Simulation summary

compound; system; method; remark; q(EF = E_VBM), Si0.75Ge0.25 [e]; q (EF at Si0.75Ge0.25 CBM) [e]
single silicon vacancy near the boundary between SiO2 and (001) Si0.75Ge0.25 epitaxially strained to Si; d_int = 3.5 Å in Si0.75Ge0.25 (interface #1), 1NN shell: 1 Ge, 3 Si; TASK; "one site in one model; shallow levels aren't counted; a nearby site is lower; a lower state of another sort isn't counted; includes a wider rearrangement of the stack"; 0.00; -2